## amorphous Sb7S56Se37
r2SCAN meta-GGA results
remark: a learned potential made the glass
static relative permittivity εr: 6.68